At the CCSD(T)//ωB97X-D3(BJ) level, the gas-phase dissociative electron attachment e⁻ + SiF(NMe2) → SiF⁻ + NMe2 (remark: not checked against measurements) shows a thermodynamic threshold (T = 0 K) of 3.39 eV. According to r²SCAN, the F_O–C_Si center in alpha-quartz SiO2 (No. 154) (in the q = +1 charge state) has a net Bader charge of one silicon atom located 3.3 Å from the centre of the defect of 3.23 e, a net Bader charge of one oxygen atom located 3.5 Å from the centre of the defect of -1.61 e, a net Bader charge of one oxygen atom located 3.6 Å from the centre of the defect of -1.61 e, a net Bader charge of one oxygen atom located 3.8 Å from the centre of the defect of -1.61 e, a net Bader charge of one oxygen atom located 4.0 Å from the centre of the defect of -1.61 e and a ⟨q_Bader⟩ over 2 O atoms at 4.2 Å from the defect centre of -1.62 e. At the RPBE//rev-vdW-DF2 level, the reaction Ni(CH2CHCH2)(Cp)* → Ni(CH2CHCH2)* + (Cp)* on Ni(111) (remark: the saddle is mainly another motion than the bond's breaking; the reactant is unbound in this method, so this means little) shows a reaction barrier measured from the adsorbed reactant of 0.77 eV. At the harmonic transition-state theory on RPBE//rev-vdW-DF2 level, NO* → N* + O* on Si-terminated Mo3Si(110) (remark: the saddle has no imaginary mode on a rigid slab) shows a log10 k_fwd (s⁻¹) at 200 °C of 5.9, a log10 k_fwd (s⁻¹) at 300 °C of 6.9, a log10 k_fwd (s⁻¹) at 400 °C of 7.7 and a log10 of the reverse rate constant in s⁻¹ at 300 °C, per site at unit coverages of -6.8. At the r²SCAN level, the N–vacancy complex in Rh (No. 225) (N coordinated by 5 Rh) (remark: not checked against measurements) shows a vacancy trapping energy of interstitial nitrogen neglecting zero-point energy (positive when trapping is favorable) of 0.90 eV and a binding energy Eb between the vacancy and the N interstitial (zero-point vibrations included, positive if binding is favourable) of 0.89 eV. According to RPBE//rev-vdW-DF2, the Ir(211) surface with adsorbed single Ir atoms (1.09 nm² of surface per periodic cell) (remark: not checked against measurements; at best metastable in rev-vdW-DF2; lies above a mixture of thinner and denser layers in rev-vdW-DF2) has an integral formation energy per adsorbate at 17.4 nm⁻², Ir(s) reference of 0.30 eV. At the one-shot HSE06 on r2SCAN+rVV10 orbitals and geometries level, the 6-cation-layer free-standing (001) slab of C2/m θ-Al2O3 (indexed on a 11.8 × 2.9 × 5.6 Å cell, 2×1 cell, with 1 × (O added as a peroxide) on each face per 34 Å² cell) (remark: not checked against measurements) shows a surface energy σ (mean of both faces, relative to the crystal and free O2 at 0 K) of 1.77 J m-2, an excess energy over the bulk corundum-type α phase (space group R-3c) and isolated O2 at 0 K of 359.3 meV per cation, an energy of the crystal that it was cut from relative to the bulk α (corundum, R-3c) phase of 45.1 meV per cation, an oxygen adsorption energy E_ads per adatom in the peroxo configuration, with respect to the clean film and O2 (exothermic if negative) of -1.246 eV and a change in ionization potential relative to the bare film (from the bulk VBM, averaged over both surfaces) of -0.56 eV. At the r²SCAN level, an O atom (bonded to 1 In and 2 Ga; 3.97 Å from the defect) at interstitial H (charge +1; as a hydroxyl; nearest metals Ga at 2.4 Å, In at 2.5 Å, In at 2.7 Å, In at 2.9 Å and In at 3.0 Å) in InGaZnO4 with an amorphous structure (remark: such values missed their lab check; a learned potential made the glass) shows a nuclear quadrupole coupling constant C_Q of ¹⁷O of 3.65 MHz and a quadrupole asymmetry parameter η of 0.50. According to ωB97M-V//ωB97X-D3(BJ), gaseous GeF3(OH) (name: trifluoro(hydroxy)germane) has a Ge-centred 4s character of the orbital holding the additional electron in the structurally relaxed anion of 35 %, a F-centred 2p character of the orbital holding the additional electron in the structurally relaxed anion of 28 %, a Ge-centred 4p character of the orbital holding the additional electron in the structurally relaxed anion of 22 %, an O-centred 2p character of the orbital holding the additional electron in the structurally relaxed anion of 7 %, a fraction of the relaxed anion's excess-electron orbital outside the occupied free-atom shells of 6 % and a root-mean-square (RMS) radius of the orbital occupied by the extra electron in the geometry-optimized anion of 1.7 Å. According to r²SCAN, Ca-Si co-doped wurtzite GaN with 8.33% Ca and 8.33% Si on the cation sites ((0001) film, εxx = εyy = +2%, single SQS cell (Ga40Ca4Si4N48)) (remark: the same calculation in r2SCAN+rVV10 missed its lab check) has an optical dielectric constant normal to the c-axis of 5.52 and a high-frequency dielectric constant parallel to the c axis of 5.55. According to optB88-vdW//rev-vdW-DF2, the surface reaction Co(CO)2_ads → Co(CO)_ads + CO_ads at the Co/Si-terminated (100) surface of CoSi (remark: this method puts whole depositions too far uphill) has a ΔE_rxn (species adsorbed separately) of 0.11 eV. According to r2SCAN+rVV10, the reaction 1/2 N2(g) → N(surface) on initially bare NiAl(110), after adsorbing 4.3 N per nm² (0.92 nm² cell) (remark: this method missed its lab check; a rebuilt layer, which a real surface needn't reach) has a coverage-averaged reaction energy, 0 → this coverage of -0.33 eV and a mean reaction energy between 1.1 nm⁻² and this coverage of -0.26 eV.